Within r²SCAN+rVV10, the reaction C3H10NSi* → CH3* + C2H7NSi* at a full inhibitor layer of hexamethyldisilazane (bound by SiMe3(NHSiMe3) → SiC3H10N* + SiC3H9*; 1.3 per nm²) on clean Mo(110) surface (1.54 nm² cell) is found to have a q_Bader of the reacting Mo atom at the transition state of 0.07 e, a q_Bader of the reacting Si atom at the transition state of 2.56 e and a q_Bader of the reacting C atom at the transition state of -0.71 e.

Within r²SCAN+rVV10, the reaction SiMe3(NMe2) → SiMe3* + NMe2* (SiMe3(NMe2) = (dimethylamino)trimethylsilane) on bare β-Mo2N(001) (1.44 nm² cell) (remark: r2SCAN+rVV10's magnetism here may be an artefact; the slab has a lower form) is found to have a q_Bader of the reacting Mo atom at the transition state of 1.01 e, a q_Bader of the reacting Si atom at the transition state of 2.43 e and a q_Bader of the reacting N atom at the transition state of -1.36 e.